Simulation summary

We ran r²SCAN-D4 on a saddle from the learned potential OrbMol-v2 on the gas-phase ligand exchange PtF6 + AlI3 → PtF5I + AlFI2 (remark: not checked against measurements; DFT didn't confirm this saddle; strong spin-orbit coupling is left out) and found that its triplet transition-state electronic energy versus separated reactants is -172.4 kJ mol⁻¹.
When the gas-phase protolysis WCl4I2 + HI → WCl3I3 + HCl is calculated with r²SCAN-D4 on a saddle from the learned potential OrbMol-v2 (remark: not checked against measurements; DFT didn't confirm this saddle), the singlet transition-state energy without ZPE relative to the free reactants is 105.1 kJ mol⁻¹.
When the gas-phase ligand exchange Ti(N(CH3)2)2Cl2 + Zn(C2H5)2 → Ti(N(CH3)2)2(C2H5)Cl + Zn(C2H5)Cl is calculated with PBE0-D3(BJ) on a saddle from the learned potential OrbMol-v2 (remark: not checked against measurements; DFT didn't confirm this saddle), the singlet transition-state energy without ZPE relative to the free reactants is -12.7 kJ mol⁻¹.
When the gas-phase oxidative addition Ru(CH3)Cp(CO) + CH4 → RuH(CH3)2Cp(CO) is calculated with ωB97M-V on a saddle from the learned potential OrbMol-v2 (remark: not checked against measurements; DFT didn't confirm this saddle), the Eel(TS) − Eel(separated reactants) for singlet step 1 of 2 is -10.6 kJ mol⁻¹.
When the gas-phase ligand exchange SiCl(CH2CH3)(CH3)2 + Zn(C2H5)2 → SiCl(CH2CH3)2(CH3) + Zn(C2H5)(CH3) is calculated with PW6B95-D3(BJ) on a saddle from the learned potential OrbMol-v2 (remark: not checked against measurements; DFT didn't confirm this saddle), the singlet transition-state energy without ZPE relative to the free reactants is 153.0 kJ mol⁻¹.
When the protolytic cleavage of a ligand from ZrF4 by (CH3)2NNH2 yielding Zr(CH3N(CH3)NH)F3 and HF in the gas phase is calculated with PBE0-D3(BJ) on a saddle from the learned potential OrbMol-v2 (remark: not checked against measurements; DFT didn't confirm this saddle), the singlet transition-state energy without ZPE relative to the free reactants is 19.7 kJ mol⁻¹.